Simulation summary

gas-phase dissociative electron attachment e⁻ + CMe4 → tBu + CH3⁻, parent molecule: neopentane
functional: CCSD(T)//ωB97X-D3(BJ)
remark: not checked against measurements
thermochemical threshold energy at 0 K: 3.65 eV

gas-phase ion-pair formation e⁻ + Si(nBu)Cl3 → Si(nBu)Cl2⁺ + Cl⁻ + e⁻
functional: B2GP-PLYP-D3(BJ)//ωB97X-D3(BJ)
remark: not checked against measurements
thermochemical threshold energy at 0 K: 7.98 eV

the gas-phase dissociative ionization e⁻ + TaCl2Br2 → TaClBr2 + Cl⁺ + 2 e⁻
functional: r²SCAN-D4//ωB97X-D3(BJ)
remark: not checked against measurements; a ground state's spin is unsure
thermochemical threshold energy at 0 K: 17.58 eV

the gas-phase dissociative ionization e⁻ + InOI → InI + O⁺ + 2 e⁻
functional: B2GP-PLYP-D3(BJ)//ωB97X-D3(BJ)
remark: not checked against measurements
thermochemical threshold energy at 0 K: 16.01 eV

gas-phase dissociative ionization e⁻ + (CH2SiCl2)2 → C2H3Cl4Si2 (SMILES Cl[Si]1(Cl)[CH][Si](Cl)(Cl)C1) + H⁺ + 2 e⁻, parent molecule: 1,1,3,3-tetrachloro-1,3-disilacyclobutane
functional: ωB97M-V//ωB97X-D3(BJ)
remark: not checked against measurements
thermochemical threshold energy at 0 K: 17.69 eV

gas-phase dissociative electron attachment e⁻ + Sn(allyl)Me3 → SnMe3 + allyl⁻
functional: r²SCAN-D4//ωB97X-D3(BJ)
remark: not checked against measurements
thermochemical threshold energy at 0 K: 1.68 eV

gas-phase dissociative electron attachment e⁻ + HfCl3(dmp) → HfCl3⁻ + dmp, dmp: 3-dimethylaminopropyl
functional: ωB97M-V//ωB97X-D3(BJ)
remark: not checked against measurements
thermochemical threshold energy at 0 K: 2.88 eV

polar dissociation of an isolated RuH(PF3)2 molecule to RuH(PF3)⁺ and PF3⁻ by electron impact
functional: B2GP-PLYP-D3(BJ)//ωB97X-D3(BJ)
remark: not checked against measurements
thermochemical threshold energy at 0 K: 10.07 eV

gas-phase dissociative ionization e⁻ + BH2Me → BH2⁺ + CH3 + 2 e⁻
functional: r²SCAN-D4//ωB97X-D3(BJ)
remark: not checked against measurements
thermochemical threshold energy at 0 K: 12.75 eV

gas-phase electron-impact dissociative ionization CrOF3 + e⁻ → O⁺ + CrF3 + 2e⁻
functional: PBE0-D3(BJ)//ωB97X-D3(BJ)
remark: not checked against measurements
thermochemical threshold energy at 0 K: 17.31 eV

gas-phase ion-pair formation e⁻ + SnH2(OMe)2 → SnH(OMe)2⁺ + H⁻ + e⁻
functional: r²SCAN-D4//ωB97X-D3(BJ)
remark: not checked against measurements
thermochemical threshold energy at 0 K: 9.65 eV

gas-phase dissociative electron attachment e⁻ + Al(nPr)Cl2 → AlCl2⁻ + nPr
functional: r²SCAN-D4//ωB97X-D3(BJ)
remark: not checked against measurements
thermochemical threshold energy at 0 K: 0.98 eV

electron-impact ion-pair formation from gas-phase P(CF3) giving CF3⁺ + P⁻
functional: B2GP-PLYP-D3(BJ)//ωB97X-D3(BJ)
remark: not checked against measurements
thermochemical threshold energy at 0 K: 10.94 eV

electron-induced heterolytic cleavage MoHF2 → MoF2⁺ + H⁻ in the gas phase
functional: B2GP-PLYP-D3(BJ)//ωB97X-D3(BJ)
remark: not checked against measurements
thermochemical threshold energy at 0 K: 10.86 eV

gas-phase electron-impact dissociative ionization WFCl2 + e⁻ → F⁺ + WCl2 + 2e⁻
functional: ωB97M-V//ωB97X-D3(BJ)
remark: not checked against measurements; a ground state's spin is unsure
thermochemical threshold energy at 0 K: 23.18 eV

dissociative electron attachment to gas-phase N2H4 yielding H⁻ and N2H3, parent molecule: hydrazine
functional: PBE0-D3(BJ)//ωB97X-D3(BJ)
remark: not checked against measurements
thermochemical threshold energy at 0 K: 2.69 eV

the gas-phase dissociative electron attachment e⁻ + Si(NHtBu) → Si + NHtBu⁻
functional: CCSD(T)//ωB97X-D3(BJ)
remark: not checked against measurements
thermochemical threshold energy at 0 K: 3.36 eV

gas-phase dissociative electron attachment e⁻ + 4-ClC6H4NH2 → C6H5ClN⁻ (SMILES [NH]c1ccc(Cl)cc1) + H, parent molecule: 4-chloroaniline
functional: ωB97M-V//ωB97X-D3(BJ)
remark: not checked against measurements
thermochemical threshold energy at 0 K: 2.07 eV

the gas-phase dissociative electron attachment e⁻ + SiI(NMe2) → Si(NMe2)⁻ + I
functional: PBE0-D3(BJ)//ωB97X-D3(BJ)
remark: not checked against measurements; a ground state's spin is unsure
thermochemical threshold energy at 0 K: 2.81 eV

the gas-phase dissociative electron attachment e⁻ + Mo(NtBu)2(NH2)2 → Mo(NtBu)2(NH2)⁻ + NH2
functional: ωB97M-V//ωB97X-D3(BJ)
remark: not checked against measurements
thermochemical threshold energy at 0 K: 2.32 eV

gas-phase dissociative ionization e⁻ + HiPr-amd → (CH3)2CHNHC(CH3)NC(CH3)2⁺ + H + 2 e⁻, parent molecule: N,N'-diisopropylacetamidine
functional: ωB97M-V//ωB97X-D3(BJ)
thermochemical threshold energy at 0 K: 8.44 eV

gas-phase electron-impact dissociative ionization SF5Br + e⁻ → Br⁺ + SF5 + 2e⁻
functional: r²SCAN-D4//ωB97X-D3(BJ)
remark: not checked against measurements
thermochemical threshold energy at 0 K: 13.59 eV

gas-phase dissociative ionization e⁻ + Si(iPr)F3 → SiF3 + iPr⁺ + 2 e⁻
functional: r²SCAN-D4//ωB97X-D3(BJ)
remark: not checked against measurements
thermochemical threshold energy at 0 K: 11.06 eV

the gas-phase dissociative ionization e⁻ + ZnCl(NEtMe) → ZnCl + NEtMe⁺ (rearranged) + 2 e⁻
functional: CCSD(T)//ωB97X-D3(BJ)
remark: not checked against measurements
thermochemical threshold energy at 0 K: 8.39 eV

CF3⁺ + Ge + 2e⁻ fragmentation channel of gas-phase Ge(CF3) under electron ionization
functional: B2GP-PLYP-D3(BJ)//ωB97X-D3(BJ)
remark: not checked against measurements; an atom's spin-orbit lowering may be too small
thermochemical threshold energy at 0 K: 11.61 eV

gas-phase electron-impact dissociative ionization Be(OH)2 + e⁻ → OH⁺ + Be(OH) + 2e⁻
functional: ωB97M-V//ωB97X-D3(BJ)
remark: not checked against measurements
thermochemical threshold energy at 0 K: 18.94 eV

gas-phase dissociative electron attachment e⁻ + Si(vinyl)Cl3 → SiCl3⁻ + C2H3
functional: r²SCAN-D4//ωB97X-D3(BJ)
remark: not checked against measurements
thermochemical threshold energy at 0 K: 1.25 eV

gas-phase dissociative electron attachment e⁻ + ZnEt(OSiMe3) → ZnEt + OSiMe3⁻
functional: r²SCAN-D4//ωB97X-D3(BJ)
remark: not checked against measurements
thermochemical threshold energy at 0 K: 1.59 eV

gas-phase electron-impact dissociative ionization CH3CF2CH3 + e⁻ → F⁺ + CH3CFCH3 + 2e⁻, parent molecule: 2,2-difluoropropane
functional: PBE0-D3(BJ)//ωB97X-D3(BJ)
thermochemical threshold energy at 0 K: 22.45 eV

gas-phase dissociative electron attachment e⁻ + tBuNHNH2 → NHtBu + NH2⁻, parent molecule: tert-butylhydrazine
functional: r²SCAN-D4//ωB97X-D3(BJ)
remark: not checked against measurements
thermochemical threshold energy at 0 K: 1.84 eV

gas-phase dissociative ionization e⁻ + AlMe3(CO) → AlMe2(CO)⁺ + CH3 + 2 e⁻
functional: CCSD(T)//ωB97X-D3(BJ)
remark: not checked against measurements
thermochemical threshold energy at 0 K: 9.28 eV

gas-phase electron-impact dissociative ionization SbCl2Br + e⁻ → Br⁺ + SbCl2 + 2e⁻
functional: CCSD(T)//ωB97X-D3(BJ)
remark: not checked against measurements
thermochemical threshold energy at 0 K: 14.44 eV